Simulation summary

P on Si's site next to a vacancy of O in alpha-quartz SiO2 in P3221 (net spin 1 μB at charge 0 and 0 μB at charge -1, in a metastable form at charge -1) was studied in DFT-r2SCAN (remark: such energies were too low in their lab check), where its vertical photoionization energy (electron release from charge -1) equals 2.68 eV and its vertical emission energy if radiative (hole capture at charge -1) equals 3.93 eV.
A Ta(Hf) center in ferroelectric orthorhombic HfO₂ (M_tot = 0 μ_B at q = -3, M_tot = 1 μ_B at q = -4) was studied in HISS (remark: such values missed their lab check), where its vertical photoionization energy (electron release from charge -4) equals 2.03 eV and its vertical emission energy if radiative (hole capture at charge -4) equals 4.94 eV.
A vacancy of O in HfZrO4 in Pc (on the O site with 2 Hf + 2 Zr neighbours at a mean 2.19 Å, net spin 0 μB at charge 0 and 1 μB at charge -1, in a metastable form at charge 0) was studied in DFT-r2SCAN (remark: such energies were too low in their lab check), where its vertical photoionization energy (electron release from charge -1) equals 1.01 eV.
The Si(N)-V(N) associate in beta-Si₃N₄ (N sites: CN = 3 to Si, d_avg = 1.74 Å, and CN = 3 to Si, d_avg = 1.74 Å, M = 0 μB (q = -2), 1 μB (q = -3)) was studied in DFT-HSE06 (remark: such energies were too low in their lab check), where its vertical photoionization energy (electron release from charge -3) equals 1.12 eV and its vertical emission energy if radiative (hole capture at charge -3) equals 4.64 eV.
Within DFT-r2SCAN, P on Al's site in alpha-Al2O3 in R-3c (net spin 1 μB at charge -3 and 0 μB at charge -4) (remark: one charge is never the lowest (negative U); an unsure charge correction; such energies were too low in their lab check) is found to have a vertical photoionization energy (electron release from charge -4) of 2.50 eV and a vertical emission energy if radiative (hole capture at charge -4) of 4.65 eV.
A F(N) center in GaN (M_tot = 1 μ_B at q = +1, M_tot = 0 μ_B at q = 0) was studied in HISS (remark: one charge is never the lowest (negative U); such values missed their lab check), where its vertical photoionization energy (electron release from charge 0) equals 2.49 eV and its vertical emission energy if radiative (hole capture at charge 0) equals 1.57 eV.
Vanadium (V, which isn't a vacancy) on Ga's site in InGaZnO4 in P2/m (with its cations ordered, net spin 1 μB at charge +1 and 2 μB at charge 0) was studied in HISS (remark: such values missed their lab check), where its vertical photoionization energy (electron release from charge 0) equals 2.74 eV and its vertical emission energy if radiative (hole capture at charge 0) equals 1.31 eV.
A Re(Zr) center in monoclinic ZrO₂ (M_tot = 3 μ_B at q = 0, M_tot = 2 μ_B at q = -1) was studied in DFT-HSE06 (remark: such energies were too low in their lab check), where its vertical photoionization energy (electron release from charge -1) equals 1.46 eV.